{"compound": "Pd_Al in CuAl₂(001) (θ phase, Al termination, depth 4.7 Å)", "method": "rev-vdW-DF2", "height of Pd relative to the top atomic plane of the clean surface [Å]": -4.69, "Pd displacement from the ideal lattice site [Å]": 0.25, "r(Pd–nearest Al) [Å]": 2.52, "r(Pd–nearest Cu) [Å]": 2.71, "Bader charge on Pd [e]": -1.15, "greatest distance moved by a host atom [Å]": 0.19}
{"compound": "one Pd solute atom at a substitutional site 4.0 Å under the FM Co(0001) surface", "method": "rev-vdW-DF2", "height of Pd relative to the top atomic plane of the clean surface [Å]": -3.92, "Pd displacement from the ideal lattice site [Å]": 0.05, "r(Pd–nearest Co) [Å]": 2.51, "Bader charge on Pd [e]": -0.44, "ΔM_slab [Bohr magnetons]": -0.9, "greatest distance moved by a host atom [Å]": 0.09}